* BaSr3Zn2 in No. 99, Sr-site K (13-fold site), 1/12 substitution: r²SCAN+SOC substitution energy 0.76 eV
* Ba2As in No. 139, As-site Pb, 1/10 substitution: r2SCAN meta-GGA substitution energy 1.30 eV
* 2H-BaNiO3, O-site Be, 1/18 substitution: r2SCAN meta-GGA (remark: doubtful) substitution energy 0.88 eV
* Sr3B2O6 in No. 167, B-site Ge, 1/8 substitution: HSE06 hybrid DFT substitution energy 4.46 eV
* Ta2Co3Al3 in No. 115, Co-site Cu (next to 4 Al, 4 Co and 4 Ta), 1/12 substitution: r2SCAN meta-GGA (remark: doubtful: it includes the strain energy of another functional's geometry) substitution energy 0.10 eV
* HfSn2Pt2S10 in No. 156, Sn-site Sb (site 1 of 2), 1/6 substitution: r²SCAN+rVV10 substitution energy 1.26 eV
* YRuCo2Ga4 in No. 166, Ga-site Zn (13-fold site), 1/16 substitution: BEEF-vdW (remark: doubtful: it includes the strain energy of another functional's geometry) substitution energy 0.57 eV
* Tl2CuAsO4 in No. 4, As-site Sb, 1/4 substitution: r2SCAN meta-GGA (remark: doubtful: two programs disagree under PBEsol) substitution energy 1.03 eV
* Ra2CaPtO6 in Fm-3m, N substituting for O, 1 in 24: DFT (PBEsol) substitution energy 3.88 eV
* In3AlAs4 in No. 166, In-site Sb (site 2 of 2), 1/12 substitution: HSE06 hybrid DFT (remark: doubtful: it includes the strain energy of another functional's geometry) substitution energy 0.19 eV
* SnTiO3 in No. 2, Sn-site Pb, 1/6 substitution: PET-OMat-S (machine-learned potential) substitution energy -0.02 eV
* Ca2Pt2In3Ga in No. 8, Ca-site Hf (next to 3 Ga, 7 In and 3 Pt), 1/8 substitution: PET-OMAD-S (machine-learned potential) substitution energy 1.02 eV
* Co2Zr3Si4 in No. 12, Zr-site Hf (13-fold site), 1/9 substitution: r2SCAN meta-GGA substitution energy 0.12 eV
* In3AlN3As in No. 156, As-site S, 1/4 substitution: PET-OMAD-S (machine-learned potential) substitution energy -1.68 eV
* TiTaSn4 in No. 140, Ti-site Hf, 1/4 substitution: MS0 (remark: doubtful: it includes the strain energy of another functional's geometry) substitution energy 0.11 eV
* Ba2CuO3 in No. 71, Cu-site Al, 1/5 substitution: PET-OMAD-S (machine-learned potential) substitution energy -3.72 eV
* Y3ZrRh4 in No. 123, Y-site Hf (14-fold site), 1/12 substitution: r²SCAN+rVV10+SOC substitution energy 0.09 eV
* CuSbSnS4 in Imma, Pb substituting for Sb, 1 in 4: r2SCAN meta-GGA substitution energy -0.31 eV
* Bi2S2Se, Se-site Br in a sheet, 1/7 substitution: MACE-MPA-0 (machine-learned potential) substitution energy -0.55 eV
* moissanite-6H (SiC), Si-site Se (site 3 of 3), 1/24 substitution: DFT (PBEsol) substitution energy 5.68 eV
* HfMoN in P3m1, C substituting for N, 1 in 9: optB88-vdW (remark: doubtful: it includes the strain energy of another functional's geometry) substitution energy 0.98 eV
* Mg2Ni3In3 in No. 193, In-site Si, 1/12 substitution: BLYP (remark: doubtful: it includes the strain energy of another functional's geometry) substitution energy -0.36 eV
* AgIn in No. 191, Ag-site Li, 1/18 substitution: PET-MAD-S 1.6 (machine-learned potential) substitution energy -0.54 eV
* As2Se3 in No. 12, As-site Re (6-fold site), 1/12 substitution: HSE06 hybrid DFT (remark: doubtful: it includes the strain energy of another functional's geometry) substitution energy 0.42 eV
* Zr3NbC2N2 in No. 166, Nb-site Ta, 1/4 substitution: HSE06 hybrid DFT (remark: doubtful: it includes the strain energy of another functional's geometry) substitution energy -0.19 eV
* Mg4AuSn in No. 166, Mg-site Zn (10-fold site), 1/16 substitution: r²SCAN+rVV10 substitution energy 0.50 eV
* Ba5Al5Sn in No. 187, Sn-site Cd, 1/4 substitution: r²SCAN+SOC (remark: doubtful: it includes the strain energy of another functional's geometry) substitution energy 1.78 eV
* Pd2SbTe3 in No. 147, Sb-site Bi, 1/6 substitution: HSE06 hybrid DFT substitution energy -0.02 eV
* ζ′-Au5Sn, Sn-site Pb, 1/4 substitution: r²SCAN+rVV10 substitution energy 0.33 eV
* In4HgTe3 in No. 13, Te-site Bi (site 2 of 3), 1/12 substitution: PET-OMAD-S (machine-learned potential) substitution energy 0.73 eV
* Na2MnSnO4 in No. 10, Mn-site Fe, 1/4 substitution: DFT (PBEsol) substitution energy 0.88 eV
* antiperovskite Ba3SnO, O-site N, 1/8 substitution: MACE-MPA-0 (machine-learned potential) substitution energy 4.11 eV